Computed values

We ran HSE06 on interstitial N in wurtzite GaN (P63mc) (net spin 1 μB at charge +2 and 2 μB at charge +1) (remark: such barriers missed their lab check, and real ones can be far lower) and found that its classical capture barrier from the configuration-coordinate curves (electron capture at charge +2) is 0.62 eV, its Marcus capture barrier (electron capture at charge +2) is 0.91 eV, its classical capture barrier from the configuration-coordinate curves (hole capture at charge +1) is 0.10 eV and its Marcus capture barrier (hole capture at charge +1) is 0.10 eV. We ran HISS on an O vacancy in low quartz (SiO2) (total magnetic moment 0 μB for q = +2 and 1 μB for q = +1) (remark: one charge is never the lowest (negative U); the carrier changes its orbital on the way; one vibration describes it poorly; from an extrapolated curve; such barriers missed their lab check, and real ones can be far lower) and found that its classical capture barrier from the configuration-coordinate curves (electron capture at charge +2) is 0.28 eV. When Pt replacing Hf in HfZrO4 (#7) (total magnetic moment 1 μB for q = -5 and 0 μB for q = -6) is calculated with HISS (remark: it has rearranged away from the named sites; one charge is never the lowest (negative U); an unsure charge correction; such barriers missed their lab check, and real ones can be far lower), the classical capture barrier from the configuration-coordinate curves (electron capture at charge -5) is 0.03 eV and the Marcus capture barrier (electron capture at charge -5) is 0.04 eV. When Hg replacing Ga in InGaZnO4 (#10) (cation-ordered structure, total magnetic moment 0 μB for q = +1 and 1 μB for q = 0) is calculated with DD-r²SCAN (remark: a lower electronic state was found; such barriers missed their lab check, and real ones can be far lower), the classical capture barrier from the configuration-coordinate curves (electron capture at charge +1) is 1.52 eV, the Marcus capture barrier (electron capture at charge +1) is 1.90 eV, the classical capture barrier from the configuration-coordinate curves (hole capture at charge 0) is 0.00 eV and the Marcus capture barrier (hole capture at charge 0) is 0.00 eV. When an interstitial Ru atom in monoclinic HfO2 (#14) (total spin moment of 0 μB in the 0 charge state and 1 μB in the -1 charge state, with a metastable structure in the -1 charge state) is calculated with r²SCAN (remark: one charge is never the lowest (negative U); from an extrapolated curve; such barriers missed their lab check, and real ones can be far lower), the classical capture barrier from the configuration-coordinate curves (electron capture at charge 0) is 0.11 eV and the Marcus capture barrier (electron capture at charge 0) is 0.11 eV. We ran r²SCAN on an interstitial Rh atom in alpha-Al2O3 (#167) (total magnetic moment 1 μB for q = 0 and 0 μB for q = -1) (remark: one vibration describes it poorly; such barriers missed their lab check, and real ones can be far lower) and found that its classical capture barrier from the configuration-coordinate curves (electron capture at charge 0) is 0.05 eV, its Marcus capture barrier (electron capture at charge 0) is 0.01 eV and its Marcus capture barrier (hole capture at charge -1) is 1.24 eV. When Tc replacing Ga in beta-Ga2O3 (6-coordinate Ga site, mean Ga–O bond length 2.00 Å, spin-only moments 1 μB (charge +3) and 2 μB (charge +2), charge +3 in a higher-lying local minimum) is calculated with DD-r²SCAN (remark: the host also self-traps holes; such barriers missed their lab check, and real ones can be far lower), the classical capture barrier from the configuration-coordinate curves (hole capture at charge +2) is 0.04 eV and the Marcus capture barrier (hole capture at charge +2) is 0.05 eV. We ran HSE06 on a N vacancy paired with Ge replacing Si in β-Si3N4 (#176) (3-coordinate N site, mean N–Si bond length 1.73 Å, spin-only moments 0 μB (charge +1) and 1 μB (charge 0), charge +1 in a higher-lying local minimum) (remark: from an extrapolated curve; such barriers missed their lab check, and real ones can be far lower) and found that its classical capture barrier from the configuration-coordinate curves (electron capture at charge +1) is 1.14 eV. When S replacing O in monoclinic ZrO2 (3-coordinate O site, mean O–Zr bond length 2.09 Å, spin-only moments 0 μB (charge +6) and 1 μB (charge +5), charge +5 in a higher-lying local minimum) is calculated with HISS (remark: it has rearranged away from the named sites; one charge is never the lowest (negative U); an unsure charge correction; from an extrapolated curve; such barriers missed their lab check, and real ones can be far lower), the classical capture barrier from the configuration-coordinate curves (electron capture at charge +6) is 0.14 eV. When a Si vacancy paired with F replacing C in 4H-SiC (#186) (C_h–Si_k site pair, total magnetization 1 μ_B (q = 0) and 0 μ_B (q = -1)) is calculated with DD-r²SCAN (remark: such barriers missed their lab check, and real ones can be far lower), the classical capture barrier from the configuration-coordinate curves (electron capture at charge 0) is 0.45 eV, the Marcus capture barrier (electron capture at charge 0) is 0.49 eV and the Marcus capture barrier (hole capture at charge -1) is 2.05 eV. When an interstitial Re atom in diamond cubic Si (#227) (total magnetic moment 1 μB for q = 0 and 2 μB for q = -1) is calculated with DD-r²SCAN (remark: the spin is unsure; such barriers missed their lab check, and real ones can be far lower), the classical capture barrier from the configuration-coordinate curves (electron capture at charge 0) is 0.19 eV and the Marcus capture barrier (electron capture at charge 0) is 0.16 eV. When S on O's site in bixbyite In2O3 (Ia-3) (net spin 1 μB at charge +1 and 0 μB at charge 0) is calculated with DD-r²SCAN (remark: one charge is never the lowest (negative U); the host also self-traps holes; from an extrapolated curve; such barriers missed their lab check, and real ones can be far lower), the classical capture barrier from the configuration-coordinate curves (hole capture at charge 0) is 0.14 eV. When S replacing Si in zinc-blende SiGe (atomically ordered alloy, net magnetization 1 μB/cell (q = +1), 0 μB/cell (q = 0)) is calculated with HISS (remark: from an extrapolated curve; such barriers missed their lab check, and real ones can be far lower), the classical capture barrier from the configuration-coordinate curves (electron capture at charge +1) is 0.98 eV. We ran r²SCAN on a vacancy of Ga in zinc-blende GaAs (F-43m) (net spin 1 μB at charge -2 and 0 μB at charge -3) (remark: such barriers missed their lab check, and real ones can be far lower) and found that its classical capture barrier from the configuration-coordinate curves (electron capture at charge -2) is 0.06 eV. When an interstitial H atom in diamond-cubic Ge (total magnetic moment 0 μB for q = +1 and 1 μB for q = 0) is calculated with DD-r²SCAN (remark: one charge is never the lowest (negative U); depends on the cell's size; from an extrapolated curve; such barriers missed their lab check, and real ones can be far lower), the classical capture barrier from the configuration-coordinate curves (hole capture at charge 0) is 1.52 eV.